First-principles data

| Compound | Space group | Case | Theory | Result | experiment |
|---|---|---|---|---|---|
| CuV2P3O12 | C2, #5 | - | r2SCAN+U | maximum local moment m_max 0.89 μ_B; magnetization 0.11 T; energy gain of the FM state over the most stable alternative spin configuration 3 meV per magnetic atom | - |
| MnMo2B2 | P4/mbm, #127 | - | PBEsol | maximum current spin polarization in any direction (electron–phonon scattering only) 0.00 %; absolute value of the average spin polarisation of the phonon-limited current 0.00 %; smallest principal value of the phonon-limited resistivity tensor at 300 K 26.44 μΩ cm | - |
| Sc5Pd4Si6 | Immm | - | r2SCAN with the coupling to phonons | Sommerfeld coefficient γ (r2SCAN, SOC-corrected where applicable) 13.25 mJ/(mol K²) | - |
| Bi2Ba3TeO9 | P-3c1, #165 | - | r2SCAN+rVV10 | theoretical density 7.49 g/cm³; ΔE vs. competing phases -8 meV atom⁻¹; cohesive energy of the solid 4.84 eV atom⁻¹ | - |
| La4In2O | I4/mmm | (112) surface | r2SCAN | E_vac − EF 3.29 eV | - |
| Mn2Fe5Al | I4/mmm | - | r2SCAN+DMFT at 600 K with a fixed double counting, paramagnetic, with an assumed rate for phonons | electrical resistivity at 600 K from dynamical mean-field theory 84 μΩ cm; DMFT Seebeck coefficient at 600 K -0.5 μV/K | - |
| BeZn3S4 | R3m, #160 | - | r2SCAN+rVV10, quasi-harmonic to first order | mean αL (r²SCAN, 300–1000 K) 8.0 ppm/K; (∂P/∂T)_V at 300 K (r2SCAN) 1.71 MPa/K; mode-averaged Grüneisen parameter at 300 K calculated with the r²SCAN functional 0.87; r2SCAN-calculated average linear thermal expansivity at T = 300 K 6.9 ppm/K | - |
| HfTe4 | P21/m | - | optB86b-vdW | calculated minimum direct band gap 0.33 eV | - |
| (100) TiGeO4 surface | I4_1md, #109 | - | r2SCAN | IP 7.99 eV | - |
| ordered Zr0.5Ti1.5As | I4mm, #107 | - | r2SCAN+rVV10, from the optical spectrum | ωp,intra 3.54 eV | - |
| Bi2P2S3 | R-3m, #166 | - | HSE06 with spin-orbit coupling | E_inv (HSE06, negative for inverted bands) -1.25 eV; HSE06 band gap including spin–orbit coupling 0.00 eV; HSE06 topological band gap 0.00 eV | - |
| double perovskite TaAlSr2O6 | - | - | r2SCAN0 | static dielectric constant ε0 21.8 | static permittivity 12 |